{"formula": "lutetium tantalate", "sg": "P2₁, no. 4", "xc": "HSE06 hybrid DFT", "net moment [μB per atom]": 0.00}
{"formula": "HfTa2O6F2", "sg": "Cm", "xc": "r2SCAN meta-GGA", "net moment [μB per atom]": 0.00}
{"formula": "CoTaTe", "sg": "P4/nmm", "xc": "r2SCAN+rVV10", "remark": "the magnetic order is undecided", "net moment [μB per atom]": 0.15}
{"formula": "Cs₂NbVBr₆", "sg": "P3̄m1, no. 164", "xc": "r2SCAN+U", "net moment [μB per atom]": 0.00}
{"formula": "Fr₂PdBr₂Cl₂", "sg": "Pmm2, no. 25", "xc": "r2SCAN+rVV10", "net moment [μB per atom]": 0.00}
{"formula": "CuBS₂", "sg": "P4̄m2, no. 115", "xc": "DFT (PBE)", "net moment [μB per atom]": 0.00}
{"formula": "CaPt(CN)₂", "sg": "C2/m, no. 12", "xc": "DFT (PBEsol)", "net moment [μB per atom]": 0.00}
{"formula": "Cu2ZnB2S5", "sg": "P21", "xc": "r2SCAN meta-GGA", "net moment [μB per atom]": 0.00}
{"formula": "PbPt2Te3", "sg": "P-3m1", "xc": "r2SCAN+rVV10", "net moment [μB per atom]": 0.00}
{"formula": "Na₂MgH₄", "sg": "Cmce, no. 64", "xc": "r2SCAN meta-GGA", "net moment [μB per atom]": 0.00}
{"formula": "Ba₂Fe₆Cu₃As₇", "sg": "Imm2, no. 44", "xc": "r2SCAN meta-GGA", "net moment [μB per atom]": 0.00}
{"formula": "YGeTe", "sg": "P4/nmm, no. 129", "xc": "DFT (PBE)", "net moment [μB per atom]": 0.00}
{"formula": "GdMg₄Pd₂Ag₃", "sg": "I4/m, no. 87", "xc": "r2SCAN meta-GGA", "net moment [μB per atom]": 0.74}
{"formula": "AgFeSe₂", "sg": "Pmc2₁, no. 26", "xc": "r2SCAN meta-GGA", "net moment [μB per atom]": 0.00}
{"formula": "TiNiCuAl", "sg": "F4̄3m, no. 216", "xc": "DFT (PBE)", "net moment [μB per atom]": 0.00}
{"formula": "ScAl2N3", "sg": "Cmc21", "xc": "r2SCAN meta-GGA", "net moment [μB per atom]": 0.00}
{"formula": "dilithium tetraborate", "sg": "I4₁cd, no. 110", "xc": "r2SCAN meta-GGA", "net moment [μB per atom]": 0.00}
{"formula": "YbScAs₂", "sg": "R3̄m, no. 166", "xc": "r2SCAN meta-GGA", "net moment [μB per atom]": 0.00}
{"formula": "Y₃Mg₃Ga₂Si", "sg": "P6̄2m, no. 189", "xc": "r2SCAN meta-GGA", "net moment [μB per atom]": 0.00}
{"formula": "Ba₃CoO₄", "sg": "R3̄c, no. 167", "xc": "r2SCAN meta-GGA", "net moment [μB per atom]": 0.38}
{"formula": "Mg₃ScN₃", "sg": "P6₃/mmc, no. 194", "xc": "r2SCAN meta-GGA", "net moment [μB per atom]": 0.00}
{"formula": "Na₆O(SO₃)(SO₄)", "sg": "P3m1, no. 156", "xc": "r2SCAN meta-GGA", "net moment [μB per atom]": 0.00}
{"formula": "NaPbScF6", "sg": "C2/c", "xc": "r2SCAN meta-GGA", "net moment [μB per atom]": 0.00}
{"formula": "K₂Tl₂Bi", "sg": "Cmce, no. 64", "xc": "DFT (PBE)", "net moment [μB per atom]": 0.00}
{"formula": "Sr2CaCr2O5", "sg": "Immm", "xc": "r2SCAN meta-GGA", "net moment [μB per atom]": 0.00}
{"formula": "Nb₃RuOs₂Ge₃", "sg": "Ima2, no. 46", "xc": "r2SCAN meta-GGA", "net moment [μB per atom]": 0.00}
{"formula": "MnFeP₂", "sg": "P2₁/m, no. 11", "xc": "r2SCAN meta-GGA", "net moment [μB per atom]": 0.00}
{"formula": "LiSrAlAs₂", "sg": "I4̄m2, no. 119", "xc": "r2SCAN meta-GGA", "net moment [μB per atom]": 0.00}
{"formula": "KSc(CO₃)₂", "sg": "P6̄, no. 174", "xc": "r2SCANh", "net moment [μB per atom]": 0.00}
{"formula": "disodium sulfide", "sg": "P4/nmm, no. 129", "xc": "r2SCAN meta-GGA", "net moment [μB per atom]": 0.00}
{"formula": "NbSeBr", "sg": "P-4m2", "xc": "r2SCAN+rVV10", "net moment [μB per atom]": 0.00}
{"formula": "NaOH·3H₂O", "sg": "Pc, no. 7", "xc": "r2SCAN+rVV10", "net moment [μB per atom]": 0.00}